DFT results

Task: estimate the r²SCAN result for C_As in Al8SbAs7 (space group F-43m, No. 216) (ordered alloy, 24g Wyckoff site, 4-fold Al coordination, average bond length 2.47 Å).
Answer: closest carbon–aluminum distance, charge state -1 2.02 angstrom and displacement of C from the lattice site in charge state -1 0.00 angstrom